Task: estimate the r2SCAN meta-GGA result for the point defect Ag_{Cu} (site 1 of 2) in rhombohedral SrCu3 (space group R-3m) (substitution level 1/24).
Answer: substitution energy 0.09 eV

Task: estimate the DFT (PBEsol) result for the point defect Ni_{Fe} (12-fold site) in ε-Fe5Al8 (substitution level 1/10).
Answer: substitution energy -0.20 eV

Q: What does r2SCAN+D3(BJ) give for Ta substituting for Ge in β-Ge3N4 (space group P63/m) (1 in 12)?
A: The substitution energy is -0.33 eV.

Q: What does PET-MAD-S 1.6 (machine-learned potential) give for Li substituting for Zn in W2Ir3Zn (space group P4/mmm) (1 in 4)?
A: The substitution energy is 0.23 eV.